Simulation summary

[r²SCAN+rVV10] Y3Ag2Zn9 (Immm): total magnetic moment per atom = 0.00 μB per atom
[r²SCAN+rVV10] ScSbO4 (Cmmm): shear modulus G = 100 GPa, elastic modulus (E) = 257 GPa
[r²SCAN] LiIrO3 (Cmcm), ISPIN = 1: ΔH_f = -1.19 eV atom⁻¹
[r²SCAN] CaLaAlO4 (P212121): r2SCAN electronic dielectric constant = 3.41
[r²SCAN] HfZr2Bi3 (Cmcm): mass density = 10.90 g/cc, formation energy with respect to competing phases = -9 meV atom⁻¹, energy of cohesion = 4.51 eV atom⁻¹, N(E_F) = 0.58 per eV per atom
[r²SCAN+rVV10] ZnAlON (Pmc21): total magnetic moment per atom = 0.00 μB per atom
[HSE06] Al7Ge8SbO28 (P1): calculated direct band gap = 4.83 eV, calculated E_g (with SOC) = 4.63 eV, mass density = 4.32 g/cc, formation energy with respect to competing phases = 48 meV atom⁻¹
[HSE06] Zr8Mo4O16(AsO4)(PO4)7 (P1): calculated direct band gap = 4.85 eV, calculated E_g (with SOC) = 4.83 eV, mass density = 3.32 g/cc, formation energy with respect to competing phases = -2 meV atom⁻¹
[r²SCAN+U] LaFe12O19 (P63/mmc): ΔH_f = -1.85 eV atom⁻¹
[r²SCAN] Hf2Ga3Al (Cmmm) (remark: −1.11 eV on another face): N adsorption energy (r2SCAN) = -1.50 eV
[HSE06] SrBi2Ta2O9 (I4/mmm): total magnetic moment per atom = 0.00 μB per atom
[RPBE] Th2Zr3Si4(100) surface (P21/c) (remark: on (100), next to Si, Th and Zr): dissociation barrier of adsorbed N2 (RPBE) = 0.91 eV, DFT-RPBE energy of side-by-side N2 dissociation products = -2.40 eV, RPBE transition-state energy for N2 dissociation = -0.001 eV
[r²SCAN] CeNiGe (P63/mmc): mass density = 7.80 g/cc, formation energy with respect to competing phases = -33 meV atom⁻¹, energy of cohesion = 4.92 eV atom⁻¹
[r²SCAN] Ca4Zn3Si(001) surface (Pmm2): E_surf = 0.52 J/m²
[r²SCAN] Zr6MnBi2 (P-62m), (10-10) surface: E_surf = 1.23 J/m²
[r²SCAN] CaLaCrTiO6 (Pc): ΔH_f = -3.32 eV atom⁻¹